formula; space group; case; functional; remark; result
ordered AlSb0.125As0.875; F-43m, #216; Mn dopant on an Al site, an ordered alloy, on the 16e site with 3 As + 1 Sb neighbours at a mean 2.49 Å, with the pure elements as reservoirs; HSE06; "a hybrid suits this metal reservoir poorly; not checked against measurements"; "midgap formation energy 0.47 eV; stable charge state q at midgap EF -1 e; ΔEf(q = 0) with the Fermi energy at the VBM 0.69 eV; ΔEf(q = -1) with the Fermi energy at the VBM 1.30 eV"
InAlP2; P-4m2; interstitial Cl, with the pure elements as reservoirs; r2SCAN with HSE06 band edges; "a lower state may be missing; not checked against measurements"; "midgap formation energy 1.45 eV; stable charge state q at midgap EF 1 e"
zinc-blende CdTe; F-43m; interstitial Na, with the pure elements as reservoirs; HSE06; "a lower state may be missing; not checked against measurements"; "midgap formation energy -0.81 eV; stable charge state q at midgap EF 1 e; ΔEf(q = +1) with the Fermi energy at the VBM -1.60 eV"
ordered In0.125Al0.875N; Cm, #8; Nb dopant on an Al site, an ordered alloy, on the 4b site with 4 N neighbours at a mean 1.90 Å, with the pure elements as reservoirs; rev-vdW-DF2 with HSE06 band edges; not checked against measurements; "midgap formation energy 2.24 eV; stable charge state q at midgap EF 2 e"